Computed values

Sr2AlGe3 in Pnma, No. 62 was studied in r2SCAN meta-GGA, where its shear modulus equals 32 GPa and its E equals 79 GPa. Within HSE06+D3, K3DyAs2S8 in C2/c, No. 15 is found to have a crystal density of 3.19 g/cm^3 and a decomposition energy (negative if stable) of 3 meV per atom. CsAg3Te2 in C2/m, No. 12 was studied in r2SCAN+rVV10, where its crystal density equals 6.70 g/cm^3, its decomposition energy (negative if stable) equals -22 meV per atom and its cohesion energy equals 3.03 eV per atom. TlAgO2 in R-3m, No. 166 (temperature: 300) was studied in Boltzmann equation in the hybrid HSE06, where its HSE06-BTE ⟨κl⟩ at room temperature equals 8.22 W/m-K, its HSE06 Boltzmann-transport lattice thermal conductivity κl along the poorest-conducting direction at room temperature equals 6.52 W/m-K, its κph anisotropy ratio (max/min, 300 K, HSE06-BTE) equals 1.78, its avg. phonon linewidth/frequency (300 K, BTE, HSE06) equals 2.83 % and its relative coherence contribution to the lattice thermal conductivity at room temperature (BTE, HSE06) equals 1.80 %. chalcopyrite cadmium germanium diphosphide in I-42d, No. 122 (temperature: 300, mass of: Cd, mass: 65.4) was studied in Boltzmann equation in r2SCAN, with Cd's mass set to 65.4, where its orientation-averaged phonon thermal conductivity at room temperature from the Boltzmann transport equation using r²SCAN and a modified mass for one element equals 20.82 W/m-K, its lattice thermal conductivity along the most conductive direction at room temperature (BTE, r2SCAN, atomic mass of one element changed) equals 21.33 W/m-K, its lattice thermal conductivity along the least conductive direction at room temperature (BTE, r2SCAN, one element's atomic mass modified) equals 20.57 W/m-K, its κ_lat anisotropy ratio (max/min) at room temperature from the r2SCAN phonon BTE with mass substitution on a single element equals 1.04, its isotopically pure average lattice thermal conductivity at room temperature (r2SCAN, BTE, one element's mass changed) equals 21.54 W/m-K and its average frequency-normalised phonon broadening at room temperature from Boltzmann transport in r2SCAN with a modified mass for one element equals 1.00 %. Cd3Nb2O8 in Cmce, No. 64 was studied in HSE06 hybrid DFT, where its magnetic moment equals 0.0 μB per atom. Within r2SCAN+rVV10, SnV4O12(10-1) surface in P-1, No. 2 is found to have a γ_surf of 0.8 J/m². Mg3BiSb(10-11) surface in P3m1, No. 156 was studied in r2SCAN meta-GGA, where its γ_surf equals 0.4 J/m². TiRuSi in Pnma, No. 62 was studied in r2SCAN+rVV10, where its heat of formation equals -0.9 eV per atom. Within r2SCAN+rVV10, ordered RuSe0.5S1.5 in P21, No. 4 is found to have a bulk modulus B of 178 GPa. Within Ziman's formula (on r2SCAN's electron-phonon coupling, with PBEsol's spin-orbit correction), PbY3N2 in P63/mmc, No. 194 is found to have a temperature coefficient of the phonon-limited resistivity at room temperature of 0.378 % per K. magnesium silicon nitride in Pna21, No. 33 (temperature: 300) was studied in Boltzmann equation in PET-MAD, on a structure that the potential relaxed and DFT didn't, where its relative coherence contribution to the lattice thermal conductivity at room temperature (BTE, machine-learned potential) equals 0.69 %, its relative weight of the four-phonon channel in the scattering of phonons that carry heat, from MLIP-based Boltzmann transport at room temperature equals 2.2 %, its phonon mean-free-path at a normalised accumulated thermal conductivity of 0.5 at room temperature (Peierls–Boltzmann equation, ML interatomic potential) equals 178.5 nm, its lattice thermal conductivity along the a axis at room temperature from the Boltzmann transport equation with a machine learning interatomic potential equals 46.47 W/m-K, its bb component of the lattice thermal conductivity tensor at room temperature (BTE with MLIP force constants) equals 49.62 W/m-K and its c-axis lattice thermal conductivity at room temperature from the Boltzmann transport equation with a machine-learned potential equals 49.44 W/m-K. Within r2SCAN meta-GGA, Ba3In in Pnma is found to have a magnetic moment of 0.2 μB per atom. In2Sb4S9 in P-3c1, No. 165 was studied in HSE06+D3, where its average volume per atom equals 24 Å3/atom. sodium fluoride in Fm-3m, No. 225 (temperature: 300) was studied in Boltzmann equation in PET-MAD, on a structure that the potential relaxed and DFT didn't, where its MLIP-BTE ⟨κ_lat⟩ at room temperature equals 19.73 W/m-K, its lattice contribution to the thermal conductivity at room temperature, maximum over all directions (Boltzmann transport, machine-learnt potential) equals 19.73 W/m-K, its κL along the lowest-κ direction at room temperature (MLIP, BTE) equals 19.73 W/m-K, its ratio of maximum to minimum directional lattice thermal conductivity at room temperature from the Boltzmann transport equation with a machine learning interatomic potential equals 1.00, its mean phonon thermal conductivity κph at room temperature for isotopically pure material (Boltzmann transport, machine-learned force field) equals 19.73 W/m-K and its avg. phonon linewidth/frequency (300 K, BTE, ML potential) equals 1.90 %. As measured, it has a thermal conductivity of 22 W/(m K) (cubic, single crystal, 250 K). Within HISS, CuGa5Se8 in P-42m is found to have a calculated electronic band gap at the HISS level of 1.88 eV and a calculated Eg^dir − Eg (HISS) of 0.09 eV. The (110) surface of NaCa2OsO6 in P21 was studied in r2SCAN meta-GGA, where its γ_surf equals 0.9 J/m². LiSi2P3 in Cmc21, No. 36 was studied in HSE06 hybrid DFT, where its calculated lowest direct bandgap equals 2.37 eV. Within r2SCAN meta-GGA, orthorhombic yttrium nickelate(100) surface is found to have a γ_surf of 1.5 J/m². ThNbC2 in Pnma was studied in r2SCAN+rVV10, where its average volume per atom equals 15 Å3/atom. Within DD-r2SCANH, olivine dimagnesium silicate is found to have a difference between the lowest direct and fundamental band gaps (E_dir − Eg) in DD-r2SCANH of 0.00 eV. K5Hg2Te5(311) surface in C2/m, No. 12 was studied in r2SCAN+rVV10 (remark: perhaps lowered by a distortion), where its γ_surf equals 0.2 J/m². Within r2SCAN meta-GGA, TiNi2B4 in Immm is found to have a magnetic moment of 0.0 μB per atom. Within r2SCAN meta-GGA, Zr2Ru3Ga9 in Cmcm, No. 63 is found to have a crystal density of 8.40 g/cm^3, a decomposition energy (negative if stable) of 16 meV per atom, a cohesion energy of 4.49 eV per atom and a density of states at the Fermi level of 0.41 per eV per atom.